Simulation summary

We ran r2SCAN, on the structure from HSEsol, of the electrons alone, at long wavelengths on orthorhombic Nd₃AlSe₆ (Cmc2₁) and found that its n (r²SCAN) is 2.594 and its optical birefringence from the r2SCAN functional is 0.074.
When triclinic PbMo₄Re₂Se₈ (P1̄) is calculated with r2SCAN, on the structure from r2SCAN+rVV10, of the electrons alone, at long wavelengths, the n (r²SCAN) is 3.939 and the optical birefringence from the r2SCAN functional is 0.159.